Simulation summary

1. NaMgRhH6 in F-43m: r²SCAN crystal density 3.31 g/cm^3, ΔE vs. competing phases -19 meV atom⁻¹, cohesive energy (E_coh) 2.85 eV atom⁻¹
2. thortveitite-type In2Ge2O7 in C2/m: r²SCAN crystal density 5.66 g/cm^3, ΔE vs. competing phases -5 meV atom⁻¹, cohesive energy (E_coh) 4.79 eV atom⁻¹